At the PBE level, Te substituting for Sb in wurtzite indium monoantimonide (12.5% Te substitution) shows a lattice constant a of 4.732 angstrom, a c-axis length of 7.693 angstrom, an average nearest-neighbor distance at the 4-coordinate dopant site of 2.986 angstrom and an atomic volume change ΔΩ/Ω0 of 1.966 %. According to PBE, Te substituting for Cl in NaCl-type caesium chloride (1/16 substitution) has a lattice constant a of 7.137 angstrom, an average nearest-neighbor distance at the 6-coordinate dopant site of 3.742 angstrom and an atomic volume change ΔΩ/Ω0 of 2.610 %. At the PBEsol level, trigonal Mg₂ZnO₃ (P3̄m1, No. 164) shows a lattice constant a of 2.997 angstrom, a c-axis length of 7.307 angstrom, a D_calc of 4.733 g/cm3, a ⟨dNN⟩ of 2.107 angstrom and a closest atom–atom distance of 2.098 angstrom. According to PBEsol, trigonal zinc silicon nitride (ZnSiN₂) (P3m1, No. 156) has a lattice constant a of 3.041 angstrom and a c-axis length of 5.206 angstrom.